Crystal  Symmetry  Case  Theory  Remark  Result
PdTiZr2Si4  Pm, #6  -  PET-OMat-S (machine-learned potential)  -  softest optical mode frequency at q = 0 (negative if unstable) 71.34 cm⁻¹
double perovskite InAgCs2F6  -  -  MACE-MPA-0 (machine-learned potential)  -  volume per atom 19.8 Å3/atom
PtIrRuV  Pmmm, #47  -  vdW-DF2  -  DOS near E_F (about ±0.2 eV) 0.689 states/eV per atom; average Fermi velocity 4.206 10⁵ m/s
Ca2Pb2IBr7  Cm, #8  -  PET-OMat-S+D3(BJ) (machine-learned potential)  -  isotropic shear modulus μ (Hill approximation) 7.37 GPa; modulus of elasticity (Hill average) 18.80 GPa; ν_VRH 0.276
CuSi2P3  Imm2, #44  -2% (100) biaxial strain  PBEsol  -  volume per atom 17.3 Å3/atom
InPdCa2N  P4/mmm, #123  -  HSE06  without LO-TO splitting  maximum zone-center phonon frequency (no LO-TO splitting) 374 cm⁻¹
Hg4Zn2Se3S3  P1, #1  -  PET-OMAD-S (machine-learned potential)  -  volume per atom 24.6 Å3/atom
magnesium cyanamide  R-3m, #166  -1% (11-20) biaxial strain  HSE06  -  volume per atom 10.7 Å3/atom